Simulation summary

At the PBE+D3 level, Ga$_5$AlN$_6$ (R3) shows a hole conductivity effective mass (directional harmonic mean) of 0.448 m_0.
According to GW (G₀W₀@PBE), Al2PAs (P-4m2) has a calculated direct band gap of 2.121 eV.
At the BLYP level, Ru$_3$Ir (Pmm2) shows an average DOS within approximately ±0.2 eV of the Fermi level of 0.939 states/eV per atom and a ⟨v$_F$⟩ of 5.231 10⁵ m/s.
According to MACE-MPA-0 (machine-learned potential), ordered OsGe$_{0.25}$Si$_{0.75}$ (R3) ((11$\bar{2}$0) in-plane biaxial strain of +3%, no out-of-plane cell relaxation) has a strain-induced change in total energy of 28.16 meV atom⁻¹ and an avg. in-plane stress (+ = tension) of 10.78 GPa.
At the MACE-MPA-0 (machine-learned potential) level, CSi$_3$ (P$\bar{4}$m2) (remark: doubtful: it relaxed to a cell whose proportions differ from the given one's by over 8%) shows a G$_{VRH}$ of 48.41 GPa, a Hill-averaged Young's modulus of 126.7 GPa, an elastic stiffness constant C$_{11}$ of 167.6 GPa, an elastic stiffness constant C$_{12}$ of 61.08 GPa, an elastic stiffness constant C$_{13}$ of 91.22 GPa and an elastic stiffness constant C$_{33}$ of 177.1 GPa.
At the PBE level, τ-MnAl shows an elastic stiffness constant C$_{12}$ of 46.42 GPa, an elastic stiffness constant C$_{13}$ of 102.7 GPa, an elastic stiffness constant C$_{33}$ of 145.6 GPa, an elastic stiffness constant C$_{44}$ of 122.2 GPa and a maximum local spin moment of 2.359 μB. In the lab, MnAl (τ, P4/mmm) shows an ordered moment of 1.94 μB (for Mn).
At the MACE-MPA-0 (machine-learned potential) level, ordered Ta$_{0.25}$Nb$_{0.75}$P (Pm) shows a G$_{VRH}$ of 43.61 GPa and a Hill-averaged Young's modulus of 109.0 GPa.
According to rigid-ion Morse (force field), SnGe$_2$O$_6$ (P1) (P1 ordering, 67% unlike pairs) has an energy per atom referenced to the C2-ordered phase with 67% unlike pairs of 0.007 meV atom⁻¹.
At the HSEsol level, TaGaS2Se2 (#6) shows a calculated direct band gap of 0.509 eV.
At the r²SCAN level, TiWC2 (R-3m) (on the lattice of ZrWC2) shows an average DOS within approximately ±0.2 eV of the Fermi level of 0.354 states/eV per atom and a ⟨v$_F$⟩ of 5.294 10⁵ m/s.
At the rev-vdW-DF2 level, BaPd$_2$P$_2$ (I4/mmm) (initial structure: C2/m) (remark: doubtful) shows an average DOS within approximately ±0.2 eV of the Fermi level of 0.449 states/eV per atom.
According to PBEsol, TiCuNi$_2$ (R3m) has a density ρ of 7.993 g/cm3, a ⟨d$_{NN}$⟩ of 2.496 Å, a cell parameter a of 2.559 Å, a unit cell dimension c of 25.14 Å and a ⟨d$_{NN}$⟩ (Ni site, 12-fold coordination) of 2.531 Å.
According to PBEsol, Ni$_3$AgIn$_6$ (P3m1) (-2.4% equibiaxial strain in (11$\bar{2}$0)) has a perpendicular strain ε$_⊥$ along the (11$\bar{2}$0) normal of 2.219 %.
At the SevenNet-l3i5 (machine-learned potential) level, Sn$_2$PbSi (R3m) shows an elastic stiffness constant C$_{44}$ of 11.15 GPa, a ν$_H$ of 0.367, a polycrystalline longitudinal elastic wave velocity v$_l$ of 3.167 km/s, a S-wave velocity of the polycrystalline material of 1.449 km/s and an elastic Debye temperature θ$_D$ of 149.7 K.
According to PBEsol, Ti3W2Al11 (P4mm) (-0.8% uniaxial strain along [110]) has a cell parameter a of 3.827 Å, a unit cell dimension c of 16.51 Å, a density ρ of 5.549 g/cm3, a ⟨d$_{NN}$⟩ of 2.695 Å, a minimum distance from Al to its nearest neighbors of 2.695 Å and a largest Al–ligand distance in the first coordination shell of 2.872 Å.
At the rVV10 level, Al2NP (P-6m2) shows a hole conductivity effective mass (directional harmonic mean) of 1.409 m_0.
At the MS2 level, a two-dimensional structure of CrSBr (-1.2% in-plane uniaxial strain perpendicular to the shortest lattice vector) shows an electron affinity (EA) of 4.89 eV.
At the r²SCAN level, TiTaNbRu3 (Amm2) (-3.6% biaxial strain in the (010) plane) shows an average DOS within approximately ±0.2 eV of the Fermi level of 0.792 states/eV per atom, a strain-induced change in total energy of 49.39 meV atom⁻¹ and an avg. in-plane stress (+ = tension) of -14.41 GPa.
According to HSE06, a two-dimensional structure of ordered Cd$_{0.5}$Zn$_{0.5}$Cl$_2$ (in-plane strain: +0.5%, biaxial) has a calculated direct band gap of 5.474 eV.
At the revTPSS level, WSnGe$_2$O$_8$ (P2/m) shows an average DOS within approximately ±0.4 eV of the Fermi level of 0.217 states/eV per atom.
According to GW (G₀W₀@PBE), NaBi$_2$NbO$_6$ (P4mm) has a calculated energy gap of 2.27 eV.
According to r²SCAN+rVV10, Pt$_2$Ni$_2$GeSi (Cm) has an E$_f$ of -0.44 eV/atom.
At the WC level, BAl$_2$AsSb$_2$ (Cm) (remark: doubtful: the gap is so narrow that the bands may be inverted) shows a hole conductivity effective mass (directional harmonic mean) of 0.183 m_0.
According to PBEsol, ordered ZnSe$_{0.25}$Te$_{0.75}$ (Pmm2) has an E$_f$ of -0.45 eV/atom.